Relaxed structures from a DFT study of the aqueous cleavage of the Si-N bond of Si(OH)3-N(CH3)SiH3 (a cluster model of SiCN) by OH⁻; 3 further explicit waters

They can include metastable forms and fragments. Learned potentials proposed many of the starting structures.

The reactants' complex (1 C, 16 H, 1 N, 7 O and 2 Si atoms, charge -1, singlet), relaxed in B3LYP-D4 in a continuum of water:
27
pbc="F F F"
C 0.691 -0.376 2.563
N 0.554 -0.337 1.097
Si 1.373 -1.495 0.114
Si -0.567 0.795 0.392
O -2.014 0.712 1.201
O -0.656 0.484 -1.171
O -0.105 2.345 0.761
O 1.114 1.555 -2.734
O -3.198 -1.731 0.633
O -2.106 -1.56 -1.86
O 2.194 2.962 -0.665
H 0.699 0.644 2.982
H 1.634 -0.859 2.862
H -0.135 -0.927 3.047
H 0.488 -2.538 -0.479
H 2.117 -0.877 -1.014
H 2.356 -2.201 0.98
H -2.482 -0.149 1.09
H -1.514 -0.767 -1.625
H 0.741 2.621 0.336
H 0.393 1.13 -2.156
H -2.761 -2.446 1.12
H -2.823 -1.778 -0.285
H -1.492 -2.29 -2.024
H 0.644 2.145 -3.341
H 2.962 2.465 -0.346
H 1.891 2.474 -1.476

The products' complex (1 C, 16 H, 1 N, 7 O and 2 Si atoms, charge -1, singlet), relaxed in B3LYP-D4 in a continuum of water:
27
pbc="F F F"
C 0.968 3.107 -0.428
N 0.154 1.909 -0.181
Si -0.987 1.879 1.126
Si 1.433 -1.658 -0.158
O 1.965 -0.141 0.218
O 1.194 -2.525 1.238
O 2.806 -2.336 -0.816
O 0.158 -1.668 -1.109
O -0.577 0.302 -2.662
O -1.34 -2.303 2.33
O -2.243 -2.057 -0.215
H 1.763 2.88 -1.156
H 1.454 3.432 0.505
H 0.379 3.958 -0.817
H -1.677 0.57 1.091
H -2.007 2.966 1.064
H -0.244 2.04 2.402
H -2.708 -1.215 -0.333
H 0.308 -2.438 1.663
H 2.756 -3.28 -1.025
H -1.306 -1.894 -0.579
H 0.116 0.446 -3.322
H -0.242 -0.46 -2.09
H -1.78 -2.183 1.446
H -1.439 -1.447 2.773
H 1.304 0.6 0.095
H -0.205 1.514 -1.06

An intermediate (1 C, 16 H, 1 N, 7 O and 2 Si atoms, charge -1, singlet), relaxed in B3LYP-D4 in a continuum of water:
27
pbc="F F F"
C -2.754 -1.244 -0.539
N -1.379 -1.481 -0.088
Si -0.87 -3.081 0.347
Si -0.17 -0.22 0.065
O 0.974 0.115 -1.167
O -1.167 1.086 -0.585
O 0.952 -1.467 0.692
O 0.091 3.509 -0.833
O 1.788 2.724 1.324
O 3.388 1.048 -0.281
O -0.053 0.616 1.559
H -3.286 -0.521 0.104
H -3.336 -2.177 -0.518
H -2.794 -0.858 -1.572
H -2.08 -3.929 0.068
H -0.588 -3.349 1.784
H 0.191 -3.717 -0.483
H 0.67 0.797 -1.783
H -1.97 1.259 -0.076
H 1.667 -1.693 0.082
H 3.826 1.483 -1.028
H 1.1 2.037 1.482
H 0.748 3.411 -0.113
H 2.554 0.669 -0.658
H -0.404 2.653 -0.786
H 0.441 0.091 2.206
H 2.464 2.239 0.8

An intermediate (1 C, 16 H, 1 N, 7 O and 2 Si atoms, charge -1, singlet), relaxed in B3LYP-D4 in a continuum of water:
27
pbc="F F F"
C 1.319 -0.407 0.98
N 0.695 -0.107 -0.335
Si 1.867 0.34 -1.607
Si -0.729 -1.53 -0.951
O 0.479 -2.639 -0.606
O -0.632 -0.664 -2.39
O -1.806 -2.766 -1.507
O -1.296 1.584 0.802
O -1.294 1.183 3.389
O -1.74 -0.931 0.215
O 0.752 3.257 0.683
H 1.78 0.493 1.412
H 2.092 -1.178 0.865
H 0.558 -0.781 1.676
H 1.298 1.381 -2.484
H 2.292 -0.853 -2.366
H 3.061 0.898 -0.919
H -1.325 1.344 2.389
H -1.122 -1.07 -3.12
H -2.732 -2.491 -1.531
H -2.063 2.076 0.477
H -1.546 0.254 3.495
H 0.188 -3.55 -0.758
H -0.033 2.625 0.74
H -1.605 0.034 0.488
H 0.07 0.705 -0.173
H 1.472 2.793 1.133
